| Compound | Case | Functional | Remark | ⟨d⟩ of the stretching bonds [Å] |
|---|---|---|---|---|
| OH-terminated α-cristobalite SiO2(101) with 4.9 single Si-OH groups per nm² | band of the symmetric N-C stretch of CH3 bonded to N (3 modes per cell) at the reacting site before the step O-Mo(NMe2)3* → O-MoH(NMe2)2* + MeN=CH2 (earlier: Mo(NMe2)4 binds at O-H and loses NMe2 as HNMe2), A_cell = 1.6 nm² | GGA-PBEsol | - | 1.459 |
| β-phase Si3N4 (0001) surface with areal densities of 6.0 NH2/nm² and 6.0 NH/nm² | band of the antisymmetric Si-O stretch of O bonded to C and Si (mixed with the skeletal bend at Si bonded to C, N and two O; one mode per cell) at the reacting site after the step N-H* + Si(nPr)(OMe)3 → N-Si(nPr)(OMe)2* + MeOH, A_cell = 1.5 nm² | GGA-PBEsol | the product may have lower forms | 1.657 |
| Si(100)-(2×1), with one H on each dimer atom | band of the C-C stretch of CH3 bonded to C (mixed with the skeletal bend at C bonded to three C and Hf; 2 modes per cell) at the reacting site after the step Si-H* + Hf(MeCp)2Me(OMe) → Si-Hf(MeCp)2(OMe)* + CH4, 1.2 nm² cell | rev-vdW-DF2 | the product may have lower forms | 1.497 |